Computed values

rev-vdW-DF2 on r2SCAN+rVV10 geometries gives the reaction Si-O + HF → Si-F + H-O of one molecule with one Si-O bond in amorphous SiO2 of ordinary density, built by bond switching (at one 1.62 Å bond picked as typical, with the attacked Si bonded to 4 O, and the leaving O to 2 Si at an angle of 157° to the bond) (remark: barely checked against measurements; the glass is a bond-switching model; probably about 0.2 eV too low, to judge by coupled cluster on molecules) an E(TS) − E(free molecule) − E(empty glass) of 1.23 eV and an activation energy relative to the molecule's lowest-energy state next to the bond of 1.48 eV.

LAK ΔSCF on r2SCAN geometries gives a Zn atom (neighbours O at 1.89, 1.92 and 1.92 Å; nearest metal Zn at 3.06 Å; 2.65 Å from the defect) at an O vacancy (charge +2; the missing O was bonded to 1 In and 3 Zn; nearest metals In at 2.3 Å, Zn at 2.4 Å, Zn at 2.5 Å, Zn at 2.7 Å and Zn at 3.3 Å) in amorphous In-Zn oxide (In:Zn = 1:2) (remark: not checked against measurements; a learned potential made the glass; without the cell's charged background, about 0.2 eV higher per unit of positive charge) a Zn 2p core-level binding energy shift relative to the Zn average in the defect-free film of 0.63 eV.

HSE06 on r2SCAN geometries predicts that an O atom (bonded to 3 Ga; 3.57 Å from the defect) at interstitial H (charge -1; as H on metal; nearest metals In at 1.9 Å, In at 2.1 Å, Ga at 3.1 Å, Ga at 3.1 Å and Zn at 3.4 Å) in low-density amorphous InGaZnO$_{4}$ (5.24 g/cm³) (remark: such values missed their lab check; a learned potential made the glass; usually not the lowest form at this charge) has a ¹⁷O quadrupolar coupling constant C_Q of 6.44 MHz.

B2GP-PLYP-D3(BJ)//ωB97X-D3(BJ) gives gaseous GeMe3(NMe2) (name: (dimethylamino)trimethylgermane) (remark: not checked against measurements) a vertical ionization potential of 7.84 eV and an adiabatic ionization energy of 7.21 eV.

r2SCAN+rVV10 gives a free-standing (100) film of 6 cation layers cut from polar orthorhombic (Pca21) ZrO2 (polar axis c, bare) (remark: not checked against measurements) a mean cation q$_{Bader}$ (cation layer 1 from the surface, two-face average) of 2.60 e, a mean cation q$_{Bader}$ (cation layer 2 from the surface, two-face average) of 2.67 e and a mean cation q$_{Bader}$ (cation layer 3 from the surface, two-face average) of 2.68 e.

RPBE ΔSCF on r2SCAN+rVV10 geometries predicts that a Mg atom (bonded to 4 N) of gaseous bis(N,N'-diisopropylacetamidinato)magnesium (Mg(iPr-amd)2) (free gas-phase molecule) (remark: its lab check passed, but lacked some of these elements) has a core-level Mg 2p3/2 binding-energy shift (relative to Mg bonded to 10 C in gaseous MgCp2) of -1.75 eV.

HSE06//r2SCAN+rVV10 predicts that the removal of one surface atom as GeF4(g) on initially bare Si0.5Ge0.5(100), with buckled dimers (p(2×2)), after adsorbing 16.3 F per nm² (1.23 nm² slab cell) (remark: not checked against measurements; a rebuilt layer, which a real surface needn't reach; an upper bound; one random arrangement of the alloy) has an energy of removal at the most favourable site found, using surface ligands where any are needed of 4.12 eV.

rev-vdW-DF2 on r2SCAN+rVV10 geometries predicts that the reaction Si-C + H2 → Si-H + H-C of one molecule with one Si-C bond in amorphous SiBCN with 8 at.% H (Si$_{28}$B$_{24}$N$_{54}$C$_{8}$H$_{10}$ model) (at one 1.77 Å bond picked for a low transition state and for a low product, with the attacked Si bonded to 2 N and 1 C, and the leaving C to 1 B and 2 Si at angles of 110° and 117° to the bond) (remark: not checked against measurements; the glass is a bond-switching model; this glass's gap and easiest reactions may be those of defects) has an encounter complex energy relative to the infinitely separated molecule and glass of -0.14 eV.